Calculated properties

monoclinic MgO$_8$V$_4$ (C2, monoclinic) was studied in r2SCAN+U and HSE06, where its wavenumber of the highest-lying longitudinal polar phonon equals 755 cm^-1. Within r2SCAN+U+rVV10 and HSE06, triclinic CoF$_{12}$Ta$_2$ (P-1, triclinic) is found to have a wavenumber of the highest-lying longitudinal polar phonon of 742 cm^-1. Within r2SCAN+U and HSE06, monoclinic CaF$_5$Fe (P2$_1$/c, monoclinic) is found to have a wavenumber of the highest-lying longitudinal polar phonon of 662 cm^-1. monoclinic BCuS$_2$ (P2$_1$, monoclinic) was studied in r2SCAN meta-GGA, where its wavenumber of the highest-lying longitudinal polar phonon equals 902 cm^-1.